Computed values

Compound, Space group, Theory, Remark, Magnetic moment [μB/atom]
TlPrAg2Te3, R3m, r²SCAN+rVV10, 4f moments left out, 0.00
tetragonal zirconium vanadium antimonide (ZrVSb), "P4/nmm, no. 129", DFT (r2SCAN), -, 0.00
Cs2CuF4, Cmce, DFT (r2SCAN), the magnetic order is undecided, 0.14
orthorhombic cesium ruthenium selenide (CsRu2Se3), "Cmcm, no. 63", r²SCANh, -, 0.00
MgTi3C, Pm-3m, DFT (r2SCAN), -, 0.00
Gd2S3, I-42d, DFT (r2SCAN), -, 0.00
ScCo2, P63/mmc, DFT (r2SCAN), -, 0.81
Rb3Mn2O4, C2, r²SCAN+rVV10, -, 0.00
orthorhombic uranium iridium germanide (UIrGe2), "Immm, no. 71", DFT (r2SCAN), -, 0.00
tetragonal lithium iron palladium fluoride (Li3Fe2PdF12), "I41md, no. 109", r²SCAN+U, -, 0.00
orthorhombic TaCs2SbO6, "Imma, no. 74", DFT (r2SCAN), -, 0.00
hexagonal sodium hydride (NaH), "P63/mmc, no. 194", DFT (r2SCAN), -, 0.00